SrCaPd2P2 (space group P-3m1) was studied in r2SCAN, where its B0 equals 84 GPa. Mg3MnO4 (space group I4/mmm) was studied in r2SCAN+U, where its B0 equals 163 GPa. Sr2CuO2Se (space group P4/mmm) was studied in r2SCAN, where its B0 equals 80 GPa. Within r2SCAN, YNiIrSi2 (space group I-4m2) is found to have a B0 of 161 GPa. Within r2SCAN+rVV10, BaCu2Te2 (space group Pnma) is found to have a B0 of 55 GPa. Ba2Zn2Bi2O (space group P63/mmc) was studied in r2SCAN+rVV10, where its B0 equals 47 GPa. Within r2SCAN+rVV10, ScInS3 (space group Cmc21) is found to have a B0 of 40 GPa. BaSr2F8 (space group Immm) was studied in r2SCAN, where its B0 equals 64 GPa. Within r2SCAN, Sc2Pt2Al3Si (space group Cm) is found to have a B0 of 134 GPa. Within r2SCAN, Nb2W3 (space group I4/mmm) is found to have a B0 of 257 GPa. GeSCl2 (space group Pnna) was studied in r2SCAN+rVV10, where its B0 equals 8 GPa. Within r2SCAN, MgAu7 (space group I4/mmm) is found to have a B0 of 141 GPa. Mg4Rh (space group I4/m) was studied in r2SCAN, where its B0 equals 54 GPa. Hf2ZrFeCu2Al3 (space group Amm2) was studied in r2SCAN, where its B0 equals 133 GPa. BiSeI (space group Pnma) was studied in r2SCAN+rVV10, where its B0 equals 21 GPa. Within r2SCAN, Sc2Rh2Au (space group P4/mbm) is found to have a B0 of 135 GPa. Within r2SCAN+rVV10, C8H6AgN3 (space group P21/c) is found to have a B0 of 20 GPa. SrMn3Al9 (space group C2/m) was studied in r2SCAN, where its B0 equals 78 GPa. Within r2SCAN, Ta5Ge3 (space group I4/mcm) is found to have a B0 of 210 GPa. Within r2SCAN, TaNbNi6 (space group Pmm2) is found to have a B0 of 237 GPa. Si (space group Cm) was studied in r2SCAN, where its B0 equals 87 GPa. Experimentally, Si (cubic diamond, Fd-3m) has a bulk modulus of 98 GPa (298 K). Within r2SCAN, CaIrPtGa2 (space group P4/nmm) is found to have a B0 of 122 GPa. Within r2SCAN+U, MnInO3 (space group P63cm) is found to have a B0 of 185 GPa. FeRhPd2Pt2 (space group Pmc21) was studied in r2SCAN, where its B0 equals 222 GPa. Within r2SCAN, ZrTiRh4Zn2 (space group P4/mmm) is found to have a B0 of 201 GPa. Within r2SCAN, ScZr2Si2 (space group P4/mbm) is found to have a B0 of 125 GPa. Sr3GaAlSn2 (space group Imm2) was studied in r2SCAN, where its B0 equals 40 GPa. Within r2SCAN+U, Cs2RbMn2F7 (space group I4/mmm) is found to have a B0 of 46 GPa. Within r2SCAN+rVV10, Y4SiSbSe2 (space group P2/m) is found to have a B0 of 73 GPa. Within r2SCAN, Ca2PtIn6 (space group P-3m1) is found to have a B0 of 57 GPa. FePt6Zn (space group P4/mmm) was studied in r2SCAN, where its B0 equals 241 GPa. SmMn6Sn6 (space group P6/mmm) was studied in r2SCAN, where its B0 equals 62 GPa.